At the PBE0-D3(BJ)/SMD//B3LYP-D4 level, water attack facilitated by H3PO4(aq) on the SiN_x model cluster Si(NHSiH3)3-NH2 with rupture of the Si–N bond (with 3 extra explicit water molecules and 1 M etchant, via an associative route other than the lowest route identified) (remark: this method missed its lab check; ωB97M-V's Si-N barriers are far below those from measured etch rates) shows a Gibbs energy barrier at 25 °C (largest rise from the reactants or any minimum reached first) of 45.2 kJ/mol.
At the r2SCAN-D4/SMD//B3LYP-D4 level, the oxidation of the Ge–Si bond in GeH3-SiH3 (a cluster model of SiGe) by aqueous H2O2 in the presence of NH3 (single-step oxidation, alternative to the lowest path found, 3 added explicit waters, 1 M preassembled etchant) (remark: this method missed its lab check; ωB97M-V's barriers for Ge and SiGe are far above those from measured etch rates) shows a Gibbs energy barrier at 25 °C (largest rise from the reactants or any minimum reached first) of 53.0 kJ/mol.
At the ωB97M-V/SMD//B3LYP-D4 level, the aqueous cleavage of the Si-O bond of Si((CH2)3NH2)(OH)2-OSiH3 (a cluster model of a low-k film or a silane's monolayer) by acid hydrolysis with H3O⁺ (3 further explicit waters, etchant at 1 mol/L, associative path) (remark: this method missed its lab check) shows a Gibbs energy barrier at 25 °C (largest rise from the reactants or any minimum reached first) of 89.1 kJ/mol, a log10 of the Eyring rate per bond in s⁻¹ (25 °C, 1 mol/L of etchant) of -2.8 and a log10 of the second-order Eyring rate constant per bond in L mol⁻¹ s⁻¹ (25 °C, dilute limit) of 2.7.
At the r2SCAN-D4/SMD//B3LYP-D4 level, the aqueous cleavage of the Ge-O bond of Ge(OH)3-OGe(OH)3 (a cluster model of GeO2) by water (6 further explicit waters, in pure water, an alternative to the lowest path found, associative path) (remark: this method missed its lab check) shows a Gibbs energy barrier at 25 °C (largest rise from the reactants or any minimum reached first) of 30.1 kJ/mol.
According to r2SCAN-D4/SMD//B3LYP-D4, the aqueous reaction Si(CH3)(OH)2-OSiH3 + H2O (Si–O cleavage, low-k organosilicate cluster model) (neat H₂O, associative path, 4 added explicit H₂O) (remark: this method missed its lab check) has a Gibbs energy barrier at 25 °C (largest rise from the reactants or any minimum reached first) of 87.6 kJ/mol and a log10 of the Eyring rate per bond in s⁻¹ (25 °C, in pure water) of -2.6.
At the ωB97M-V/SMD//B3LYP-D4 level, the bond-cleaving attack of HF, accompanied by AcOH, on the Si–N bond of the Si3N4 cluster model SiF3-N(SiH3)2 in water (with 3 extra waters treated explicitly, 1 mol L⁻¹ preassembled etchant, via an associative path other than the lowest path identified) (remark: this method missed its lab check; ωB97M-V's Si-N barriers are far below those from measured etch rates) shows a Gibbs energy barrier at 25 °C (largest rise from the reactants or any minimum reached first) of 30.5 kJ/mol.
According to LC-ωPBE-D3(BJ)/SMD//B3LYP-D4, the aqueous cleavage of the Ge-Si bond of Ge(SiH3)3-SiH3 (a cluster model of SiGe) by HF with H3O⁺ (3 further explicit waters, etchant at 1 mol/L, its parts already together, direct path with no adduct) (remark: this method missed its lab check; a lower path may exist; ωB97M-V's barriers for Ge and SiGe are far above those from measured etch rates) has a Gibbs energy barrier at 25 °C (largest rise from the reactants or any minimum reached first) of 205.0 kJ/mol and a log10 of the Eyring rate per bond in s⁻¹ (25 °C, 1 mol/L of preassociated etchant) of -23.1.
According to PBE0-D3(BJ)/SMD//B3LYP-D4, the aqueous cleavage of the Si-H bond of SiH-H on an edge of a ten-atom cage cut from silicon and capped with H, as on a (100) face (a cluster model of silicon) by water (helped by H3PO4) (3 additional explicit water molecules, 1 M etchant, direct pathway without adduct formation) (remark: this method missed its lab check) has a Gibbs energy barrier at 25 °C (largest rise from the reactants or any minimum reached first) of 131.6 kJ/mol and a log10 of the Eyring rate per bond in s⁻¹ (25 °C, 1 mol/L of etchant) of -10.3.
At the ωB97M-V/SMD//B3LYP-D4 level, hydrolytic Si–Si scission of Si(OH)3-Si(SiH3)2GeH3, a cluster model for SiGe, in water (neat H₂O, associative path, 3 added explicit H₂O) (remark: this method missed its lab check) shows a Gibbs energy barrier at 25 °C (largest rise from the reactants or any minimum reached first) of 70.3 kJ/mol and a log10 of the Eyring rate per bond in s⁻¹ (25 °C, in pure water) of 0.5.
According to PBE0-D3(BJ)/SMD//B3LYP-D4, aqueous Si-O bond cleavage of SiF3-OAl(OH)3⁻ (Al silicate cluster model) by H3PO4 (3 additional explicit H₂O, etchant at 1 mol L⁻¹, associative reaction path) (remark: this method missed its lab check; the metal has fewer neighbors than in many solids, so may react far more easily than its film; the metal may hold too few waters; forms with a further bridge, which can be much lower, were left out) has a Gibbs energy barrier at 25 °C (largest rise from the reactants or any minimum reached first) of 47.2 kJ/mol and a log10 of the Eyring rate per bond in s⁻¹ (25 °C, 1 mol/L of etchant) of 4.5.
At the LC-ωPBE-D3(BJ)/SMD//B3LYP-D4 level, Si–N bond scission in aqueous Si(CH3)(OH)2-NHSiH3, a molecular model of SiCN, by H2O with the aid of NH3 (3 additional explicit H₂O, etchant at 1 mol L⁻¹, associative reaction path) (remark: this method missed its lab check; ωB97M-V's Si-N barriers are far below those from measured etch rates) shows a Gibbs energy barrier at 25 °C (largest rise from the reactants or any minimum reached first) of 77.5 kJ/mol and a log10 of the Eyring rate per bond in s⁻¹ (25 °C, 1 mol/L of etchant) of -0.8.
According to PBE0-D3(BJ)/SMD//B3LYP-D4, the aqueous cleavage of the Ge-Ge bond of GeH2-Ge on an edge of a ten-atom cage cut from germanium and capped with H, as on a (100) face (a cluster model of germanium) by F⁻ (3 additional explicit water molecules, 1 M etchant, direct pathway without adduct formation) (remark: this method missed its lab check; ωB97M-V's barriers for Ge and SiGe are far above those from measured etch rates) has a Gibbs energy barrier at 25 °C (largest rise from the reactants or any minimum reached first) of 159.4 kJ/mol and a log10 of the Eyring rate per bond in s⁻¹ (25 °C, 1 mol/L of etchant) of -15.1.